Computed values

RPBE//rev-vdW-DF2 run on MoOI adsorbed on Mo(110) (remark: the same calculation in rev-vdW-DF2 missed its lab check on binding energies) finished: harmonic free energy of adsorption at 10 Pa (200 °C) = -3.41 eV, harmonic free energy of adsorption at 10 Pa (300 °C) = -3.10 eV, harmonic free energy of adsorption at 10 Pa (400 °C) = -2.81 eV
r2SCAN+rVV10//rev-vdW-DF2 run on adsorbed AlH₂Br on Al-terminated Al₃Ti(110) (remark: the same calculation in rev-vdW-DF2 missed its lab check on binding energies) finished: harmonic free energy of adsorption at 10 Pa (200 °C) = -0.88 eV, harmonic free energy of adsorption at 10 Pa (300 °C) = -0.61 eV, harmonic free energy of adsorption at 10 Pa (400 °C) = -0.35 eV
r2SCAN+rVV10//rev-vdW-DF2 run on Cu(111) with adsorbed CH₃CH₂I (remark: the same calculation in rev-vdW-DF2 missed its lab check on binding energies) finished: harmonic free energy of adsorption at 10 Pa (200 °C) = 0.32 eV, harmonic free energy of adsorption at 10 Pa (300 °C) = 0.56 eV, harmonic free energy of adsorption at 10 Pa (400 °C) = 0.79 eV
RPBE//rev-vdW-DF2 run on SiH₃N(C(CH₃)(NCH₃))(CH₃) on the Ni-terminated δ-Ni₂Si(100) surface (b < a < c) (remark: the same calculation in rev-vdW-DF2 missed its lab check on binding energies; some starts fell apart, so it may be short-lived) finished: harmonic free energy of adsorption at 10 Pa (200 °C) = 0.06 eV, harmonic free energy of adsorption at 10 Pa (300 °C) = 0.38 eV, harmonic free energy of adsorption at 10 Pa (400 °C) = 0.69 eV